First-principles data

crystal & symmetry & system & method & remark & result \\
\hline
Zr$_6$CO$_2$ & P$\bar{3}$1m & (10$\bar{1}$0)-oriented surface, 4.9 Å thin film & r²SCAN+rVV10 & - & near-Fermi-level density of states (DOS, window half-width ≈ 0.2 eV) 0.852 states/eV per atom \\
Fe$_2$RhAu & P4/mmm & Cu substituting for Au (Cu$_\text{Au}$), 1 out of 8 & HSE12 & doubtful: the cells may be in different spin or electronic states, so their differences needn't come from the stated change & near-Fermi-level density of states (DOS, window half-width ≈ 0.4 eV) 0.269 states/eV per atom; spin polarisation near the Fermi level -46.20 %; total magnetization of the cell 61.26 μ_B; largest atomic spin magnetic moment 3.606 μ_B \\
Sc$_3$CoGa$_3$Ge$_2$ & P31m & Cu substituting for Ge (Cu$_\text{Ge}$), 1 out of 6 & r²SCAN & - & a-axis length 6.609 Å; length of lattice vector c 3.944 Å; average of the 9 shortest interatomic distances from the doping site 2.682 Å; ΔV/V (per-atom volumes) -0.637 % \\
NbPt$_2$ & Immm & (100)-oriented surface, 5.6 Å thin film & HSE06 & - & near-Fermi-level density of states (DOS, window half-width ≈ 0.2 eV) 0.676 states/eV per atom \\
Pd$_2$CuAl$_3$ & P$\bar{3}$m1 & neutral Pd-on-Cu antisite defect (Pd$_\text{Cu}$), 36 atoms per supercell, pure elements as reference & N12 & doubtful: it includes the strain energy of another functional's geometry & ΔE$_f$ -1.32 eV \\
BaAlSnH & P3m1 & neutral Sn vacancy, 36-atom cell & TASK & doubtful & total magnetization of the cell 0.500 μ_B; largest atomic spin magnetic moment 0.031 μ_B \\
IrNi5 & Cm & - & PBEsol & - & polycrystalline P-wave velocity 5.569 km/s; shear sound speed (polycrystalline) 2.800 km/s; elastic-constant Debye temperature T$_D$ 418.3 K \\
ZrFe3B2 & P6/mmm & Cr substituting for Fe, 1 in 18 & r²SCAN+rVV10 & - & near-Fermi-level density of states (DOS, window half-width ≈ 0.4 eV) 0.539 states/eV per atom; spin polarisation near the Fermi level -32.55 %; total magnetization of the cell 26.5 μ_B; largest atomic spin magnetic moment 1.888 μ_B \\